Calculations on CoPtNi3Al5 (space group I4mm) (+3% biaxial strain in the (001) plane) with DFT-PBEsol yield an electronic DOS in a window of about ±0.4 eV centered on the Fermi energy of 0.528 states/eV per atom, an E$_{strained}$ − E$_{unstrained}$ of 5.627 meV atom⁻¹ and an avg. in-plane stress (+ = tension) of 2.987 GPa.
With r2SCAN+D3(BJ), we obtain for LaAgS (space group P4/nmm) an electronic DOS in a window of about ±0.2 eV centered on the Fermi energy of 0.158 states/eV per atom.
Calculations on Co$_2$IrAl$_4$ (space group R$\bar{3}$m) with DFT (r2SCAN) yield a cell volume per atom of 13.4 Å³ per atom.
With rev-vdW-DF2, we obtain for MnMoSe$_3$Te (space group Pm) a maximum spin magnetic moment on a single atom of 1.647 Bohr magnetons.
With RS-DDH, we obtain for Cs$_2$InF$_5$ (space group P4/mmm) (+0.75% biaxial strain parallel to (001)) a computed direct gap E$_g$,dir of 9.839 eV.
With DFT (r2SCAN), we obtain for Mg$_3$Lu$_4$Ga (space group P4/mmm) (at the lattice parameters of Mg$_3$Y$_4$Ga) a power reflection coefficient at 589 nm of 58.49 %, an optical constant n at 589 nm of 2.117, an absorption index k at 589 nm of 3.268, an optical constant n at 193 nm of 0.983 and an absorption index k at 193 nm of 1.944.
Calculations on Mg$_2$Fe$_3$Ge (space group R$\bar{3}$m) with DFT (r2SCAN) (remark: doubtful: it includes the strain energy of another functional's geometry) yield a formation enthalpy of 0.01 eV per atom.
With DFT (r2SCAN), we obtain for ZnPo (space group F-43m) a bulk modulus B of 42 GPa.
Calculations on Ba$_3$Nb$_2$TiO$_9$ (space group P$\bar{3}$m1) (under an applied pressure of 5 GPa) with DFT-PBEsol yield a cell volume per atom of 12.8 Å³ per atom.
With DFT (r2SCAN), we obtain for wadsleyite (magnesium orthosilicate) (+3.6% biaxial strain parallel to (001)) an E$_{strained}$ − E$_{unstrained}$ of 25.41 meV atom⁻¹ and an avg. in-plane stress (+ = tension) of 11.24 GPa.
With hybrid DFT (HSE06), we obtain for TlHBr2 (space group I4/mcm) a unit-cell edge length a of 7.495 Å, a c-axis lattice parameter of 8.375 Å, a calculated density of 5.156 g/cm^3, a mean NN distance of 2.151 Å, a shortest bond length from Tl to its first coordination sphere of 3.509 Å and a distance from Tl to its farthest first-shell neighbor of 3.509 Å.
With DFT-PBEsol, we obtain for MnPt2Co3 (space group C2/m) (+0.75% uniaxial strain along [010]) a computed band gap of 0.00 eV.
Calculations on FeCo2Rh (space group I-4m2) with PBEsol+SOC yield a net magnetization of 1.49 μB per atom.
Calculations on YSc$_5$SiSe$_3$S$_2$ (space group Cm) with DFT-PBEsol yield a formation enthalpy of -1.68 eV per atom.
With mBEEF, we obtain for LaAgC (space group P4/nmm) (at the lattice parameters of LaAgO) an electronic DOS in a window of about ±0.2 eV centered on the Fermi energy of 0.506 states/eV per atom.
With PET-OMat-S (machine-learned potential), we obtain for Mn$_3$FeCo$_4$ (space group P4/mmm) (remark: without LO-TO splitting) a highest Γ-point phonon frequency of 291 cm^-1.
Calculations on Hf3FeIr2 (space group P4/mmm) (+1.2% biaxial strain in the (001) plane) with PBEsol+DMFT yield a largest persistent d-electron local moment in the paramagnet of 0.969 Bohr magnetons, an instantaneous d-shell moment (maximum over sites) of 1.867 Bohr magnetons and a quasi-particle mass in units of the bare band mass of 1.906.
Calculations on VMo$_2$ (space group P2$_1$/m) with MS0 yield an electronic DOS in a window of about ±0.2 eV centered on the Fermi energy of 0.601 states/eV per atom and a ΔE (vs. I4/mmm phase) of 44.23 meV atom⁻¹.
Calculations on H4Hg2N2BrCl (space group Pmm2) (+2.4% biaxial strain in the (001) plane) with hybrid DFT (HSE06) yield a computed band gap of 3.40 eV.
Calculations on VTa$_3$C$_3$Si (space group R3m) with MACE-MPA-0 (machine-learned potential) yield a cell volume per atom of 12.1 Å³ per atom.
Calculations on wurtzite-stannite Cu$_2$FeSiSe$_4$ with TASK (remark: not the ground state) yield a net magnetization of 0.50 μB per atom.
Calculations on Mg3TiRh4 (space group P4/mmm) with PBEsol+DMFT yield a computed band gap of 0.00 eV.
With hybrid DFT (HSE06), we obtain for MgSnBi2 (space group P4/mmm) (remark: doubtful) an electronic DOS in a window of about ±0.2 eV centered on the Fermi energy of 0.416 states/eV per atom and an average Fermi velocity of 9.928 10⁵ m/s.
With GFN1-xTB (tight binding), we obtain for In$_4$Ga$_2$AlP$_7$ (space group R3m) (-0.5% axial strain in the [1$\bar{1}$00] direction) a cell volume per atom of 24.2 Å³ per atom.